Simulation summary

According to r2SCAN meta-GGA, BaSr₂Si₃O₉ in P-1 has a closest Si–O contact distance of 1.59 Å, a closest Sr–O contact distance of 2.44 Å and a closest Ba–O contact distance of 2.64 Å.
According to r2SCAN meta-GGA, Sc₄Bi₂N in I4/mmm has a ρ × λ (worst axis) of 34.5 ×10⁻¹⁶ Ω m² and a transport spin polarisation of 7 %.
At the r2SCAN+U level, Fe₁₀O₁₁F₉ in Pm shows a mean Bader basin volume V_Bader of Fe of 7.6 Å³, a mean Bader basin volume V_Bader of O of 12.9 Å³ and a mean Bader basin volume V_Bader of F of 12.3 Å³.
At the r2SCAN meta-GGA level, Pd2PtGa in Fmmm shows a N(EF) with SOC of 0.57 per eV per atom.